Calculated properties

PBEsol on HSE06 geometries run on monoclinic HfO2 in P21/c, Al on Hf's site next to interstitial Cu, charge -1, spin 1/2, about C1 symmetry, nucleus: O with 1 Al at 1.89 Å, 1 Cu at 1.95 Å and 2 Hf at 2.12 to 2.16 Å, 1.95 Å from the atom with the most spin (remark: this charge is never the stable one; the sign means little, as η is near 1) finished: ¹⁷O nuclear quadrupole coupling e²Qq/h = -2.10 MHz
HSE run on ordered Hf₀.₅Zr₀.₅O₂ in Pc, platinum at the hafnium position, polar orthorhombic phase, Hf and Zr in alternate (001) planes, charge -3, spin 1/2, about C1 symmetry, nucleus: O with 2 Zr at 2.05 to 2.19 Å and 1 Hf at 2.15 Å, 2.64 Å from the atom with the most spin (remark: this charge is never the stable one; the sign means little, as η is near 1) finished: ¹⁷O nuclear quadrupole coupling e²Qq/h = -1.31 MHz, ηQ = 0.95
PBEsol on HSE06 geometries run on α-Al2O3 in R-3c, interstitial Ru, charge +1, spin 1/2, about Ci symmetry, nucleus: O with 4 Al at 1.89 to 2.13 Å and 1 Ru at 2.08 Å, 2.08 Å from the atom with the most spin, mean of 4 alike (remark: the sign means little, as η is near 1) finished: ¹⁷O nuclear quadrupole coupling e²Qq/h = 2.24 MHz
r²SCAN on HSE06 geometries run on monoclinic ZrO₂, complex of silicon at the zirconium position and gallium at the zirconium position, charge 0, spin 1/2, about C1 symmetry, nucleus: O with 1 O at 2.13 Å and 3 Zr at 2.16 to 2.22 Å, with the most spin (remark: a lower, rearranged state exists) finished: ¹⁷O nuclear quadrupole coupling e²Qq/h = -7.46 MHz, Voronoi atomic spin population ρ = 0.538 electrons
r²SCAN on HSE06 geometries run on rutile SnO2 in P42/mnm, Zn on Sn's site, charge +2, spin 2, about C2v symmetry, nucleus: O with 2 Sn at 2.16 Å and 1 Zn at 2.33 Å, with the most spin, mean of 2 alike (remark: a lower, rearranged state exists) finished: ¹⁷O nuclear quadrupole coupling e²Qq/h = -13.1 MHz, Voronoi atomic spin population ρ = 0.879 electrons